According to r2SCAN ΔSCF on r2SCAN+rVV10 geometries, an S atom (bonded to H and C, and to Zr of the surface) of intact adsorbed PhSH on hydroxylated monoclinic ZrO2(-111) surface (4.5 bridging OH/nm²) (coverage = 0.75/nm2) (remark: not checked against measurements; at best metastable, as a reacted form is lower) has a core-level S 2p3/2 binding-energy shift (relative to S bonded to H and C in gaseous PhSH) of -0.57 eV, an initial-state part of the S 2p3/2 shift (relative to S bonded to H and C in gaseous PhSH) of 0.73 eV and a final-state (screening) part of the S 2p3/2 shift (relative to S bonded to H and C in gaseous PhSH) of -1.30 eV. According to r2SCAN ΔSCF on r2SCAN+rVV10 geometries, an S atom (bonded to H and C, and to Hf of the surface) of intact adsorbed MeSH on fluorinated monoclinic HfO2(-111), with 18.3 F per nm² (coverage 0.76 per nm²) (remark: not checked against measurements; the surface is metastable, as it has a lower form; a bond of the surface opens) has a core-level S 2p3/2 binding-energy shift (relative to S bonded to H and C in gaseous MeSH) of 0.58 eV, an initial-state part of the S 2p3/2 shift (relative to S bonded to H and C in gaseous MeSH) of 2.12 eV and a final-state (screening) part of the S 2p3/2 shift (relative to S bonded to H and C in gaseous MeSH) of -1.54 eV.